Simulation summary

## amorphous In-Ga-Zn oxide (In:Ga:Zn = 2:1:2), O atom (bonded to 2 In and 1 Ga; 3.95 Å from the defect) at interstitial H (charge -1; as a hydroxyl; nearest metals In at 2.7 Å, Zn at 2.7 Å, Zn at 2.7 Å, Ga at 2.9 Å and Zn at 3.0 Å)
r2SCAN meta-GGA results
remark: not checked against measurements; a learned potential made the glass; metals trap two of the electrons, and in HSE06 such forms are almost never as stable as charge +1; includes a lasting rearrangement of the glass; without the cell's charged background, about 0.2 eV higher per unit of positive charge; with the core hole its sign may differ
O 1s binding energy shift in the initial-state approximation, relative to the O mean in the pristine film: -0.08 eV
change in the atom's initial-state O 1s binding energy on introducing the defect: -0.10 eV

## protonolysis reaction Ga(C<sub>2</sub>H<sub>5</sub>)<sub>3</sub> + CH<sub>3</sub>C(O)OH → Ga(CH<sub>3</sub>C(O)O)(C<sub>2</sub>H<sub>5</sub>)<sub>2</sub> + C<sub>2</sub>H<sub>6</sub> in the gas phase
ωB97M-V//ωB97X-D3(BJ) results
Eckart tunneling correction factor for the highest transition state at 100 °C: 1
Eckart tunneling correction factor for the highest transition state at 200 °C: 1
Eckart tunneling correction factor for the highest transition state at 300 °C: 1
Eckart tunneling correction factor for the highest transition state at 400 °C: 1

## ScAl (Pm-3m), free-standing 1.86 nm thick (100) film, 11 atomic layers, both faces Al-terminated, 300 K, current along [011]
RPBE on rescaled r²SCAN geometries results
remark: not checked against measurements
ballistic conductance per unit width at E − E<sub>F</sub> = -0.2 eV: 11.4 G₀/nm
ballistic conductance per unit width at E − E<sub>F</sub> = -0.1 eV: 10.9 G₀/nm
ballistic conductance per unit width at E − E<sub>F</sub> = +0.1 eV: 9.23 G₀/nm
ballistic conductance per unit width at E − E<sub>F</sub> = +0.2 eV: 9.46 G₀/nm

## magnesia (MgO), nitrogen dopant on an oxygen site, N↑ − N↓ equivalent to 1 μB at q = +4 and 0 μB at q = +3
HSE06 hybrid DFT results
remark: it has rearranged away from the named sites; an unsure charge correction
mass-weighted lattice relaxation ΔQ between the +4 and +3 charge states: 1.52 amu^½ Å
maximum ionic displacement between the +4 and +3 charge states: 0.18 Å